Simulation summary

We ran r²SCAN+rVV10 with HSE06 band edges on Fm-3m Ag(100) on Fm-3m BaS(100) (remark: this method failed a lab check: a barrier's change between two metals on one substrate) and found that its Schottky barrier Φ_n is 0.772 eV and its Schottky barrier Φ_p is 2.29 eV.

When TbN (100) with a rhombohedral Al2O3 (01-12) overlayer is calculated with r²SCAN+rVV10, the work of separation per unit area is 3.04 J m⁻², the minimum distance across the interface d_min is 2.05 Å and the interface dipole (ID) is 1.32 eV.

When the In0.375Ga0.625As0.8125Sb0.1875/Al0.0625Ga0.9375As0.5Sb0.5 interface on a (001) InP substrate is calculated with HSE06 + spin-orbit coupling, the conduction band discontinuity ΔE_c (positive if higher in the second layer) is 0.465 eV, the valence band discontinuity ΔE_v (positive if higher in the first layer) is -0.146 eV, the calculated bandgap of the first layer is 0.505 eV and the calculated bandgap of the second layer is 0.824 eV.

When a Nd (0001)/CaF2 (111) stack is calculated with r²SCAN+rVV10 with HSE06 band edges (remark: this method failed a lab check: a barrier's change between two metals on one substrate; 4f levels left out), the Schottky barrier Φ_n is 1.76 eV and the Schottky barrier Φ_p is 7.73 eV.

We ran r²SCAN+rVV10 with HSE06 band edges on hexagonal MoTe2 (0001) covered by BaB2Se6 (001) and found that its valence band discontinuity ΔE_v (positive if higher in the film) is -0.923 eV and its conduction band discontinuity ΔE_c (positive if higher in the film) is 0.459 eV.

We ran r²SCAN with HSE06 band edges on a Sb contact to InGaAs2 (110) (remark: this method failed a lab check: a barrier's change between two contacts on one III–V crystal; this method failed a lab check: a barrier's change between two nitrides or other such compounds on Si or Ge) and found that its Schottky barrier Φ_n is 0.0714 eV and its Schottky barrier Φ_p is 0.448 eV.

When β-Al0.5Ga1.5O3/β-Al1.5Ga0.5O3 on β-Al1.5Ga0.5O3(−201) is calculated with a dielectric-dependent hybrid + spin-orbit coupling, the conduction band discontinuity ΔE_c (positive if higher in the second layer) is 0.958 eV, the calculated bandgap of the first layer is 5.75 eV and the calculated bandgap of the second layer is 7.04 eV.

When Ni3Al (L1_2, Pm-3m) is measured, the cohesive energy is 4.62 eV per atom. When Ni3Al (Pm-3m) is measured, the density is 7.5 g/cm³. We ran r²SCAN on trinickel aluminide (space group #225) and found that its crystallographic density D_x is 7.66 g/cc, its E_compound − E_competing phases is 73 meV per atom, its atomisation energy per atom is 4.74 eV/atom and its DOS at E_F is 0.62 per eV per atom.

We ran r²SCAN+rVV10 on Se (10-10) with a PtSe2 (0001) overlayer (remark: this method failed a lab check: work of separation) and found that its work of separation per unit area is 0.299 J m⁻².

When 1L-MoTe2 supported on NbS2 is calculated with r²SCAN+rVV10, the unrelaxed work of separation W_sep is 0.367 J m⁻², the sheet-to-surface distance is 3.42 Å, the WF of the contact is 6.30 eV and the ΔE_vac on adding the sheet is -1.18 eV.

When Fm-3m LaS(100) on Fm-3m HfN(100) is calculated with r²SCAN+rVV10, the work of separation per unit area is 1.00 J m⁻², the minimum distance across the interface d_min is 2.76 Å and the contact potential V_c is -0.0815 eV.

We ran r²SCAN+rVV10 with HSE06 band edges on BiNbO4 (010) covered by K2SiF6 (111) and found that its valence band discontinuity ΔE_v (positive if higher in the film) is -3.36 eV and its conduction band discontinuity ΔE_c (positive if higher in the film) is 2.70 eV.